Task: estimate the LAK on r2SCAN geometries result for an In atom (bonded to 7 O; to 6 O without the defect; 2.40 Å from the defect) at an O vacancy (charge +2; the missing O was bonded to 3 In and 1 Ga; nearest metals In at 2.4 Å, In at 2.4 Å, In at 2.5 Å, Ga at 2.6 Å and Ga at 2.6 Å) in amorphous indium gallium zinc oxide with an atomic ratio of In:Ga:Zn = 2:3:1 (remark: such values missed their lab check, which had only other elements; a learned potential made the glass; includes a lasting rearrangement of the glass).
Answer: indium-115 quadrupolar coupling C_Q -98 MHz

Q: What does r2SCAN meta-GGA give for SrF$_2$ (strontium fluoride) (Fm$\bar{3}$m) (fluorite structure, (001)[110] shear, other stress components relaxed)?
A: The energy increase ΔE relative to the unsheared crystal at 21% shear strain is 68.0 meV atom⁻¹.

Task: estimate the r2SCAN meta-GGA result for an O atom (bonded to 3 Ga; to 2 Ga and 1 Zn without the defect; 1.93 Å from the defect) at an O vacancy (charge 0; the missing O was bonded to 3 Ga; nearest metals Ga at 1.5 Å, Ga at 1.9 Å, Ga at 2.2 Å, Ga at 3.1 Å and Zn at 3.4 Å) in amorphous Ga-Zn oxide (Ga:Zn = 2:1) (remark: such values missed their lab check; a learned potential made the glass; includes a lasting rearrangement of the glass).
Answer: C_Q(¹⁷O) 5.44 MHz and EFG asymmetry parameter η 0.66

Q: What does r2SCAN meta-GGA give for a Cd$_{\mathrm{In}}$-V$_{\mathrm{P}}$ pair in zincblende indium phosphide (charge +2, atom: In with 3 P at 2.49 to 2.50 Å, 3.1 Å from the defect)?
A: The ground-state q$_{Bader}$(In) is 0.76 e and the Bader charge difference Δq of In (defective minus pristine crystal) is -0.06 e.

Task: estimate the r2SCAN with HSE06 band edges result for Ru on Si's site in ZrSiO4 (I41/amd) (in the growth that favours it most, with chemical potentials relative to the elements of -1.39 eV for Ru and -7.11 eV for Si) (remark: not checked against measurements).
Answer: defect formation energy at the valence band maximum (q = -3) 17.13 eV and E$_{form}$ (E$_F$ at midgap) 3.10 eV

Task: estimate the DD-PBE0 on HSE06 geometries result for In on Hf's site next to interstitial Li in monoclinic HfO2 (P21/c) (charge -1, spin 1/2, about C1 symmetry, nucleus: In with 7 O at 2.14 to 2.42 Å and 1 Li at 2.42 Å, part of the defect, 4.95 Å from the atom with the most spin) (remark: this charge is never the stable one; the isotropic part lacks core polarization).
Answer: ¹¹⁵In isotropic hyperfine constant 13.4 MHz and ¹¹⁵In dipolar hyperfine coupling T (A∥ = A$_{iso}$ + 2T) 0.08 MHz

Q: What does r2SCAN meta-GGA give for the Mo$_{\mathrm{i}}$ defect in NiSi$_2$ (nickel disilicide) (Fm$\bar{3}$m)?
A: The QTAIM atomic charge q(Mo) is 0.14 e, the μ(Mo) is 0 μ_B, the relaxation volume is 13.7 Å^3, the minimum Mo-Si distance is 2.48 Å and the minimum Mo-Ni distance is 2.76 Å.

Q: What does HSE06 on r2SCAN+rVV10 geometries give for AcBbA BcCaB-stacked bilayer Al$_2$Se$_3$ (α-In$_2$Se$_3$ structure) with the tetrahedral sides facing each other (stacking notation starts at the bottom, capitals mark anions) (remark: not checked against measurements)?
A: The valence-band maximum (VBM) aligned to the vacuum above the slab (at a fraction 0.24 of the Γ→M line) is -7.104 eV, the VBM weight on layer 1 from the bottom is 99 %, the VBM weight on layer 2 from the bottom is 1 %, the CB edge position (M point) vs. top vacuum level is -4.832 eV, the fraction of the CBM probability density in layer 1 from the bottom is 33 % and the fraction of the CBM probability density in layer 2 from the bottom is 67 %.